Simulation summary

zirconium bismuth phosphide (Zr6Bi2P) (P-62m) | the Boltzmann equation for a metal (on r2SCAN's electron-phonon coupling, with PBEsol's spin-orbit correction) | electronic mean free path ℓ at T = 300 K from r²SCAN, with any spin–orbit coupling correction included 2.1 nm | resistivity due to phonon scattering at 300 K, calculated with the r2SCAN functional and any correction for spin-orbit interaction 146.47 μΩ-cm | r2SCAN square-wire resistivity ρ (w = 8 nm, T = 300 K, any SOC correction included) 111.3 μΩ-cm | electron Drude lifetime τ_D at T = 300 K from r2SCAN, with spin–orbit correction if any 6.8 fs | ρ_max/ρ_min over directions (r2SCAN, SOC-corrected where applicable) 1.99 | lowest principal value of ρ_e-ph at 300 K from r2SCAN with any correction for spin-orbit interaction 97.83 μΩ-cm
Zr3AlN (Cmcm) | phonons alone in r2SCAN, at 300 K | electronic mean free path ℓ at T = 300 K from r²SCAN, with any spin–orbit coupling correction included 5.1 nm | resistivity due to phonon scattering at 300 K, calculated with the r2SCAN functional and any correction for spin-orbit interaction 31.80 μΩ-cm
lanthanum nickel phosphide (La3Ni4P4) (Immm) | phonons alone in r2SCAN, at 300 K | electronic mean free path ℓ at T = 300 K from r²SCAN, with any spin–orbit coupling correction included 2.8 nm | resistivity due to phonon scattering at 300 K, calculated with the r2SCAN functional and any correction for spin-orbit interaction 136.46 μΩ-cm
mitrofanovite Pt3Te4 (R-3m) | the Boltzmann equation for a metal (on r2SCAN's electron-phonon coupling, with PBEsol's spin-orbit correction) | electronic mean free path ℓ at T = 300 K from r²SCAN, with any spin–orbit coupling correction included 10.2 nm | resistivity due to phonon scattering at 300 K, calculated with the r2SCAN functional and any correction for spin-orbit interaction 23.19 μΩ-cm | r2SCAN square-wire resistivity ρ (w = 8 nm, T = 300 K, any SOC correction included) 35.5 μΩ-cm | electron Drude lifetime τ_D at T = 300 K from r2SCAN, with spin–orbit correction if any 14.8 fs | electrical resistivity anisotropy ratio (max/min) 3.71 | smallest principal value of the phonon-limited resistivity tensor at 300 K 17.54 μΩ-cm
WRu7 intermetallic (P-6m2) | the Boltzmann equation for a metal (on r2SCAN's electron-phonon coupling, with PBEsol's spin-orbit correction) | electronic mean free path ℓ at T = 300 K from r²SCAN, with any spin–orbit coupling correction included 6.9 nm | resistivity due to phonon scattering at 300 K, calculated with the r2SCAN functional and any correction for spin-orbit interaction 15.37 μΩ-cm | r2SCAN square-wire resistivity ρ (w = 8 nm, T = 300 K, any SOC correction included) 21.1 μΩ-cm | electron Drude lifetime τ_D at T = 300 K from r2SCAN, with spin–orbit correction if any 9.6 fs | electrical resistivity anisotropy ratio (max/min) 1.19 | smallest principal value of the phonon-limited resistivity tensor at 300 K 13.73 μΩ-cm
HfCoAl2 intermetallic (Cmcm) | the Boltzmann equation for a metal (on r2SCAN's electron-phonon coupling, with PBEsol's spin-orbit correction) | electronic mean free path ℓ at T = 300 K from r²SCAN, with any spin–orbit coupling correction included 6.4 nm | resistivity due to phonon scattering at 300 K, calculated with the r2SCAN functional and any correction for spin-orbit interaction 27.96 μΩ-cm | r2SCAN square-wire resistivity ρ (w = 8 nm, T = 300 K, any SOC correction included) 25.4 μΩ-cm | Drude relaxation time at 300 K 11.8 fs | ρ_max/ρ_min over directions (r2SCAN, SOC-corrected where applicable) 2.91 | lowest principal value of ρ_e-ph at 300 K from r2SCAN with any correction for spin-orbit interaction 17.42 μΩ-cm
TaMo2 intermetallic (Cmcm) | the Boltzmann equation for a metal (on r2SCAN's electron-phonon coupling, with PBEsol's spin-orbit correction) | electronic mean free path ℓ at T = 300 K from r²SCAN, with any spin–orbit coupling correction included 21.2 nm | phonon contribution to the electrical resistivity at 300 K 4.78 μΩ-cm | r2SCAN square-wire resistivity ρ (w = 8 nm, T = 300 K, any SOC correction included) 13.4 μΩ-cm | electron Drude lifetime τ_D at T = 300 K from r2SCAN, with spin–orbit correction if any 23.6 fs | ρ_max/ρ_min over directions (r2SCAN, SOC-corrected where applicable) 1.66 | lowest principal value of ρ_e-ph at 300 K from r2SCAN with any correction for spin-orbit interaction 4.02 μΩ-cm
eta-Zn2Mg (P63/mmc) | phonons alone in r2SCAN, at 300 K | electronic mean free path ℓ at T = 300 K from r²SCAN, with any spin–orbit coupling correction included 15.7 nm | phonon contribution to the electrical resistivity at 300 K 11.80 μΩ-cm; vs measured: resistivity = 26.6 μΩ cm (298 K)
zirconium tantalum nitride (ZrTaN) (P4/nmm) | the Boltzmann equation for a metal (on r2SCAN's electron-phonon coupling, with PBEsol's spin-orbit correction) | electronic mean free path ℓ at T = 300 K from r²SCAN, with any spin–orbit coupling correction included 6.5 nm | resistivity due to phonon scattering at 300 K, calculated with the r2SCAN functional and any correction for spin-orbit interaction 22.22 μΩ-cm | r2SCAN square-wire resistivity ρ (w = 8 nm, T = 300 K, any SOC correction included) 33.4 μΩ-cm | Drude relaxation time at 300 K 8.5 fs | ρ_max/ρ_min over directions (r2SCAN, SOC-corrected where applicable) 1.52 | lowest principal value of ρ_e-ph at 300 K from r2SCAN with any correction for spin-orbit interaction 19.67 μΩ-cm
barium lanthanum oxide (Ba3LaO4) (C2/m) | phonons alone in r2SCAN, at 300 K | electronic mean free path ℓ at T = 300 K from r²SCAN, with any spin–orbit coupling correction included 7.9 nm | resistivity due to phonon scattering at 300 K, calculated with the r2SCAN functional and any correction for spin-orbit interaction 33.18 μΩ-cm
lithium scandium zirconium nitride (LiSc5Zr3N9) (Fmm2) | phonons alone in r2SCAN, at 300 K | electronic mean free path ℓ at T = 300 K from r²SCAN, with any spin–orbit coupling correction included 16.9 nm | phonon contribution to the electrical resistivity at 300 K 19.86 μΩ-cm
RhSn intermetallic (Pnma) | the Boltzmann equation for a metal (on r2SCAN's electron-phonon coupling, with PBEsol's spin-orbit correction) | electronic mean free path ℓ at T = 300 K from r²SCAN, with any spin–orbit coupling correction included 8.3 nm | resistivity due to phonon scattering at 300 K, calculated with the r2SCAN functional and any correction for spin-orbit interaction 17.22 μΩ-cm | r2SCAN square-wire resistivity ρ (w = 8 nm, T = 300 K, any SOC correction included) 19.5 μΩ-cm | Drude relaxation time at 300 K 10.7 fs | ρ_max/ρ_min over directions (r2SCAN, SOC-corrected where applicable) 4.75 | lowest principal value of ρ_e-ph at 300 K from r2SCAN with any correction for spin-orbit interaction 11.33 μΩ-cm
C54 TiGe2 (Fddd) | phonons alone in r2SCAN, at 300 K | electronic mean free path ℓ at T = 300 K from r²SCAN, with any spin–orbit coupling correction included 11.0 nm | phonon contribution to the electrical resistivity at 300 K 14.09 μΩ-cm; vs measured: resistivity = 20 μΩ cm
Ti5CuBi3 intermetallic (P63/mcm) | the Boltzmann equation for a metal (on r2SCAN's electron-phonon coupling, with PBEsol's spin-orbit correction) | electronic mean free path ℓ at T = 300 K from r²SCAN, with any spin–orbit coupling correction included 4.2 nm | resistivity due to phonon scattering at 300 K, calculated with the r2SCAN functional and any correction for spin-orbit interaction 61.05 μΩ-cm | r2SCAN square-wire resistivity ρ (w = 8 nm, T = 300 K, any SOC correction included) 52.7 μΩ-cm | Drude relaxation time at 300 K 12.8 fs | ρ_max/ρ_min over directions (r2SCAN, SOC-corrected where applicable) 2.06 | lowest principal value of ρ_e-ph at 300 K from r2SCAN with any correction for spin-orbit interaction 40.10 μΩ-cm
OsIr3Al4 intermetallic (R-3m) | the Boltzmann equation for a metal (on r2SCAN's electron-phonon coupling, with PBEsol's spin-orbit correction) | electronic mean free path ℓ at T = 300 K from r²SCAN, with any spin–orbit coupling correction included 80.9 nm | resistivity due to phonon scattering at 300 K, calculated with the r2SCAN functional and any correction for spin-orbit interaction 2.35 μΩ-cm | r2SCAN square-wire resistivity ρ (w = 8 nm, T = 300 K, any SOC correction included) 23.7 μΩ-cm | electron Drude lifetime τ_D at T = 300 K from r2SCAN, with spin–orbit correction if any 72.4 fs | ρ_max/ρ_min over directions (r2SCAN, SOC-corrected where applicable) 1.15 | lowest principal value of ρ_e-ph at 300 K from r2SCAN with any correction for spin-orbit interaction 2.25 μΩ-cm
Ti4SiN3 (P63/mmc) | phonons alone in r2SCAN, at 300 K | electronic mean free path ℓ at T = 300 K from r²SCAN, with any spin–orbit coupling correction included 3.4 nm | phonon contribution to the electrical resistivity at 300 K 36.88 μΩ-cm